Relaxed structures from a DFT study of these cases:
- a bilayer of MoSSe (Se-Mo-S from the bottom) on MoSSe (S-Mo-Se from the bottom) in AbA BcB stacking; at -4% biaxial strain, sites lettered from the bottom, anions in capitals
- a bilayer of MoSSe (Se-Mo-S from the bottom) on MoSSe (S-Mo-Se from the bottom) midway between AbA BcB and AbA CaC stacking; at -4% biaxial strain, sites lettered from the bottom, anions in capitals
- a bilayer of MoSSe (Se-Mo-S from the bottom) on MoSSe (S-Mo-Se from the bottom) in AbA AbA stacking; at -4% biaxial strain, sites lettered from the bottom, anions in capitals
- a bilayer of MoSSe (Se-Mo-S from the bottom) on MoSSe (S-Mo-Se from the bottom) sliding from AbA BcB to AbA CaC stacking; at -4% biaxial strain, sites lettered from the bottom, anions in capitals
- a bilayer of MoSSe (Se-Mo-S from the bottom) on MoSSe (S-Mo-Se from the bottom) with its upper layer shifted 1/6 of the cell's long diagonal from AbA AbA stacking; at -4% biaxial strain, sites lettered from the bottom, anions in capitals
- a bilayer of MoSSe (Se-Mo-S from the bottom) on MoSSe (S-Mo-Se from the bottom) with its upper layer shifted 5/12 of the cell's long diagonal from AbA AbA stacking; at -4% biaxial strain, sites lettered from the bottom, anions in capitals

They can include metastable forms, forms that only their symmetry keeps from distorting, and reference structures, such as a clean host or a free molecule. Many lattices were held, and may come from another functional.

A free-standing sheet (2 Mo, 2 S and 2 Se atoms), relaxed in r2SCAN+rVV10:
6
Lattice="2.69 -1.5531 0 2.69 1.5531 0 0 0 24" pbc="T T F"
S 0 0 6.751
Mo 1.793 0 8.321
Se 0 0 10.065
Se 0 0 13.935
Mo 1.793 0 15.679
S 0 0 17.249

A free-standing sheet (2 Mo, 2 S and 2 Se atoms), relaxed in r2SCAN+rVV10 with the layers' lateral shift held:
6
Lattice="2.69 -1.5531 0 2.69 1.5531 0 0 0 24" pbc="T T F"
S 0.002 0 6.862
Mo 1.794 0 8.431
Se 5.377 0 10.176
Se 0.899 0 13.824
Mo 2.69 0 15.569
S 0.895 0 17.138

A free-standing sheet (2 Mo, 2 S and 2 Se atoms), relaxed in r2SCAN+rVV10:
6
Lattice="2.69 -1.5531 0 2.69 1.5531 0 0 0 24" pbc="T T F"
S 0 0 6.998
Mo 1.793 0 8.567
Se 0 0 10.312
Se 1.793 0 13.688
Mo 3.587 0 15.432
S 1.793 0 17.002

A free-standing sheet (2 Mo, 2 S and 2 Se atoms), relaxed in r2SCAN+rVV10 with the layers' lateral shift held:
6
Lattice="2.69 -1.5531 0 2.69 1.5531 0 0 0 24" pbc="T T F"
S 5.379 0 6.973
Mo 1.793 0 8.543
Se 0.001 0 10.287
Se 2.241 0 13.713
Mo 4.035 0 15.457
S 2.242 0 17.027

A free-standing sheet (2 Mo, 2 S and 2 Se atoms), relaxed in r2SCAN+rVV10 with the layers' lateral shift held:
6
Lattice="2.69 -1.5531 0 2.69 1.5531 0 0 0 24" pbc="T T F"
S 0 0 6.954
Mo 1.793 0 8.524
Se 0 0 10.268
Se 2.69 0 13.732
Mo 4.483 0 15.476
S 2.69 0 17.046

A free-standing sheet (1 Mo, 1 S and 1 Se atoms), relaxed in r2SCAN+rVV10:
3
Lattice="2.69 -1.5531 0 2.69 1.5531 0 0 0 24" pbc="T T F"
S 0 0 10.344
Mo 1.793 0 11.913
Se 0 0 13.656

A free-standing sheet (1 Mo, 1 S and 1 Se atoms), relaxed in r2SCAN+rVV10:
3
Lattice="2.6711 -1.5531 0 2.6711 1.5531 0 0 0 18" pbc="T T F"
S 5.341 0 7.34
Mo 1.782 0 8.913
Se 5.342 0 10.661

A free-standing sheet (1 Mo, 1 S and 1 Se atoms), relaxed in r2SCAN+rVV10:
3
Lattice="2.7088 -1.5531 0 2.7088 1.5531 0 0 0 18" pbc="T T F"
S 0.001 0 7.348
Mo 1.804 0 8.914
Se 0.001 0 10.652

A free-standing sheet (2 Mo, 2 S and 2 Se atoms), relaxed in rev-vdW-DF2:
6
Lattice="2.6835 -1.5493 0 2.6835 1.5493 0 0 0 24" pbc="T T F"
S 0 0 6.755
Mo 1.789 0 8.338
Se 0 0 10.103
Se 0 0 13.897
Mo 1.789 0 15.662
S 0 0 17.245

A free-standing sheet (2 Mo, 2 S and 2 Se atoms), relaxed in rev-vdW-DF2 with the layers' lateral shift held:
6
Lattice="2.6835 -1.5493 0 2.6835 1.5493 0 0 0 24" pbc="T T F"
S 0.002 0 6.861
Mo 1.789 0 8.444
Se 5.365 0 10.209
Se 0.897 0 13.791
Mo 2.683 0 15.556
S 0.892 0 17.139

A free-standing sheet (2 Mo, 2 S and 2 Se atoms), relaxed in rev-vdW-DF2:
6
Lattice="2.6835 -1.5493 0 2.6835 1.5493 0 0 0 24" pbc="T T F"
S 0 0 7.011
Mo 1.789 0 8.593
Se 0 0 10.359
Se 1.789 0 13.642
Mo 3.578 0 15.406
S 1.789 0 16.989

A free-standing sheet (2 Mo, 2 S and 2 Se atoms), relaxed in rev-vdW-DF2 with the layers' lateral shift held:
6
Lattice="2.6835 -1.5493 0 2.6835 1.5493 0 0 0 24" pbc="T T F"
S 5.366 0 6.984
Mo 1.789 0 8.566
Se 0.001 0 10.332
Se 2.236 0 13.669
Mo 4.025 0 15.433
S 2.237 0 17.016

A free-standing sheet (2 Mo, 2 S and 2 Se atoms), relaxed in rev-vdW-DF2 with the layers' lateral shift held:
6
Lattice="2.6835 -1.5493 0 2.6835 1.5493 0 0 0 24" pbc="T T F"
S 0 0 6.963
Mo 1.789 0 8.546
Se 0 0 10.311
Se 2.684 0 13.689
Mo 4.473 0 15.454
S 2.683 0 17.037

A free-standing sheet (1 Mo, 1 S and 1 Se atoms), relaxed in rev-vdW-DF2:
3
Lattice="2.6835 -1.5493 0 2.6835 1.5493 0 0 0 24" pbc="T T F"
S 0 0 10.327
Mo 1.789 0 11.91
Se 0 0 13.673

A free-standing sheet (1 Mo, 1 S and 1 Se atoms), relaxed in rev-vdW-DF2:
3
Lattice="2.6647 -1.5493 0 2.6647 1.5493 0 0 0 18" pbc="T T F"
S 5.329 0 7.323
Mo 1.778 0 8.91
Se 5.329 0 10.677

A free-standing sheet (1 Mo, 1 S and 1 Se atoms), relaxed in rev-vdW-DF2:
3
Lattice="2.7023 -1.5493 0 2.7023 1.5493 0 0 0 18" pbc="T T F"
S 0.001 0 7.332
Mo 1.8 0 8.91
Se 0.001 0 10.668

A free-standing sheet (2 Mo, 2 S and 2 Se atoms), relaxed in optB86b-vdW:
6
Lattice="2.6815 -1.5482 0 2.6815 1.5482 0 0 0 24" pbc="T T F"
S 0 0 6.751
Mo 1.788 0 8.334
Se 0 0 10.1
Se 0 0 13.9
Mo 1.788 0 15.666
S 0 0 17.249

A free-standing sheet (2 Mo, 2 S and 2 Se atoms), relaxed in optB86b-vdW with the layers' lateral shift held:
6
Lattice="2.6815 -1.5482 0 2.6815 1.5482 0 0 0 24" pbc="T T F"
S 0.002 0 6.855
Mo 1.788 0 8.438
Se 5.361 0 10.204
Se 0.896 0 13.796
Mo 2.681 0 15.562
S 0.892 0 17.145

A free-standing sheet (2 Mo, 2 S and 2 Se atoms), relaxed in optB86b-vdW:
6
Lattice="2.6815 -1.5482 0 2.6815 1.5482 0 0 0 24" pbc="T T F"
S 0 0 7.005
Mo 1.788 0 8.588
Se 0 0 10.355
Se 1.788 0 13.646
Mo 3.575 0 15.411
S 1.788 0 16.995

A free-standing sheet (2 Mo, 2 S and 2 Se atoms), relaxed in optB86b-vdW with the layers' lateral shift held:
6
Lattice="2.6815 -1.5482 0 2.6815 1.5482 0 0 0 24" pbc="T T F"
S 5.362 0 6.976
Mo 1.788 0 8.559
Se 0.001 0 10.325
Se 2.234 0 13.675
Mo 4.022 0 15.44
S 2.235 0 17.024

A free-standing sheet (2 Mo, 2 S and 2 Se atoms), relaxed in optB86b-vdW with the layers' lateral shift held:
6
Lattice="2.6815 -1.5482 0 2.6815 1.5482 0 0 0 24" pbc="T T F"
S 0 0 6.953
Mo 1.788 0 8.536
Se 0 0 10.302
Se 2.682 0 13.698
Mo 4.469 0 15.464
S 2.681 0 17.047

A free-standing sheet (1 Mo, 1 S and 1 Se atoms), relaxed in optB86b-vdW:
3
Lattice="2.6815 -1.5482 0 2.6815 1.5482 0 0 0 24" pbc="T T F"
S 0 0 10.327
Mo 1.788 0 11.91
Se 0 0 13.673

A free-standing sheet (1 Mo, 1 S and 1 Se atoms), relaxed in optB86b-vdW:
3
Lattice="2.6627 -1.5482 0 2.6627 1.5482 0 0 0 18" pbc="T T F"
S 5.324 0 7.322
Mo 1.777 0 8.91
Se 5.325 0 10.678

A free-standing sheet (1 Mo, 1 S and 1 Se atoms), relaxed in optB86b-vdW:
3
Lattice="2.7003 -1.5482 0 2.7003 1.5482 0 0 0 18" pbc="T T F"
S 0.001 0 7.331
Mo 1.798 0 8.91
Se 0.001 0 10.669

A free-standing sheet (2 Mo, 2 S and 2 Se atoms), relaxed in LDA:
6
Lattice="2.6451 -1.5271 0 2.6451 1.5271 0 0 0 24" pbc="T T F"
S 0 0 6.766
Mo 1.763 0 8.336
Se 0 0 10.086
Se 0 0 13.914
Mo 1.763 0 15.664
S 0 0 17.234

A free-standing sheet (2 Mo, 2 S and 2 Se atoms), relaxed in LDA with the layers' lateral shift held:
6
Lattice="2.6451 -1.5271 0 2.6451 1.5271 0 0 0 24" pbc="T T F"
S 0.002 0 6.891
Mo 1.764 0 8.461
Se 5.288 0 10.211
Se 0.883 0 13.789
Mo 2.645 0 15.539
S 0.88 0 17.109

A free-standing sheet (2 Mo, 2 S and 2 Se atoms), relaxed in LDA:
6
Lattice="2.6451 -1.5271 0 2.6451 1.5271 0 0 0 24" pbc="T T F"
S 0 0 7.081
Mo 1.763 0 8.651
Se 0 0 10.402
Se 1.763 0 13.599
Mo 3.527 0 15.349
S 1.763 0 16.919

A free-standing sheet (2 Mo, 2 S and 2 Se atoms), relaxed in LDA with the layers' lateral shift held:
6
Lattice="2.6451 -1.5271 0 2.6451 1.5271 0 0 0 24" pbc="T T F"
S 5.289 0 7.045
Mo 1.763 0 8.615
Se 0.001 0 10.366
Se 2.204 0 13.635
Mo 3.968 0 15.385
S 2.205 0 16.955

A free-standing sheet (2 Mo, 2 S and 2 Se atoms), relaxed in LDA with the layers' lateral shift held:
6
Lattice="2.6451 -1.5271 0 2.6451 1.5271 0 0 0 24" pbc="T T F"
S 0 0 7.018
Mo 1.763 0 8.588
Se 0.001 0 10.339
Se 2.646 0 13.661
Mo 4.408 0 15.412
S 2.645 0 16.982

A free-standing sheet (1 Mo, 1 S and 1 Se atoms), relaxed in LDA:
3
Lattice="2.6451 -1.5271 0 2.6451 1.5271 0 0 0 24" pbc="T T F"
S 0 0 10.341
Mo 1.763 0 11.911
Se 0 0 13.659

A free-standing sheet (1 Mo, 1 S and 1 Se atoms), relaxed in LDA:
3
Lattice="2.6266 -1.5271 0 2.6266 1.5271 0 0 0 18" pbc="T T F"
S 5.252 0 7.337
Mo 1.753 0 8.911
Se 5.252 0 10.664

A free-standing sheet (1 Mo, 1 S and 1 Se atoms), relaxed in LDA:
3
Lattice="2.6636 -1.5271 0 2.6636 1.5271 0 0 0 18" pbc="T T F"
S 0.001 0 7.345
Mo 1.774 0 8.911
Se 0.001 0 10.655

A free-standing sheet (2 Mo, 2 S and 2 Se atoms), relaxed in r2SCAN+rVV10 with the layers' lateral shift held:
6
Lattice="2.69 -1.5531 0 2.69 1.5531 0 0 0 24" pbc="T T F"
S 2.69 1.551 6.919
Mo 1.793 0 8.489
Se 2.69 -1.55 10.233
Se 2.69 0.385 13.767
Mo 4.483 0.389 15.511
S 2.69 0.391 17.081
